## ScIn2YN4 [No. 6]
DFT (PBEsol) results
ΔEf: -0.8 eV/atom

## PdAgZn [I4mm]
HSE12s results
remark: doubtful: it relaxed to a cell whose proportions differ from the given one's by over 8%
bulk modulus: 104 GPa

## BiAuOTe [No. 129]
HSE06 hybrid DFT results
ΔEf: -0.5 eV/atom

## IrSrNaH6 [No. 216]
SevenNet-l3i5 (machine-learned potential) results
average volume per atom: 12 Å3/atom

## AlPd2Y [No. 194], external pressure of 3 GPa
r2SCAN meta-GGA results
remark: without LO-TO splitting
highest phonon wavenumber at q = 0 (without LO–TO splitting): 298 1/cm

## GaNb [No. 63], under biaxial strain of -1.5% in the (010) plane
TM results
⟨vF⟩: 4.702 10⁵ m/s
strain-induced change in total energy: 9.477 meV per atom
mean biaxial stress (tension positive): -5.953 GPa

## GaCa2Sr [No. 123]
OFR2 results
ΔEf: -0.2 eV/atom

## MoNiCu2 [P4mm]
DFT (PBEsol) results
ΔEf: 0.0 eV/atom

## Al6AuSi2 [No. 189]
rSCAN results
computed energy band gap: 0.0 eV

## Al2ScIn2N5 [No. 160]
HSE06 hybrid DFT results
computed direct band gap: 2.220 eV

## V2TiTa2N5 [No. 156]
HSE06 hybrid DFT results
N(E) within ~0.2 eV of EF: 0.202 states/eV per atom

## Nb2Ba2Se2OF2 [No. 139]
GAM results
remark: doubtful
N(E) within ~0.2 eV of EF: 0.509 states/eV per atom

## Zn2NbTi [No. 123], uniaxial strain ∥ [100]: -2%
HSE12 results
remark: without LO-TO splitting
highest phonon wavenumber at q = 0 (without LO–TO splitting): 301 1/cm

## Pt8Re [No. 139]
MACE-MPA-0 (machine-learned potential) results
average volume per atom: 15 Å3/atom

## SnVZr [No. 129]
r2SCAN meta-GGA results
N(E) within ~0.2 eV of EF: 0.497 states/eV per atom
ħω_p (directional average): 3.400 eV
basal-plane Drude plasma energy ħω_p: 3.792 eV
c-axis Drude plasma frequency: 2.432 eV
direction-averaged ρλ: 18.51 10⁻¹⁶ Ω m²
basal-plane resistivity scaling figure of merit (ρ0λ): 15.22 10⁻¹⁶ Ω m²

## ordered Ga0.5In0.5S [No. 160], same cell size and shape as ScInS2
DFT (PBEsol) results
remark: doubtful: the gap is so narrow that the bands may be crossed or inverted
computed direct band gap: 0.799 eV

## MnSr2SeO6 [No. 87]
PET-OMat-S (machine-learned potential) results
remark: not the ground state
frequency of the lowest Γ-point optical mode (negative values denote imaginary frequencies): 29.10 1/cm

## InPd [No. 166]
DFT (PBEsol) results
average volume per atom: 17 Å3/atom

## ZnBeCaTe3 [No. 156]
DFT (PBEsol) results
average volume per atom: 30 Å3/atom

## ordered Sc0.75Al0.25N [No. 59]
r2SCAN meta-GGA results
average volume per atom: 11 Å3/atom

## InZrSc2 [No. 123], under biaxial strain of -2% in the (001) plane
HSE06 hybrid DFT results
average volume per atom: 23 Å3/atom

## SnPd2Ca [No. 166]
HSE06 hybrid DFT results
average volume per atom: 21 Å3/atom

## VCu3Se3Te [No. 160]
DFT (PBEsol) results
average volume per atom: 22 Å3/atom

## VPtAl [F-43m], on the lattice of TaPtAl
r2SCAN meta-GGA results
computed direct band gap: 0.335 eV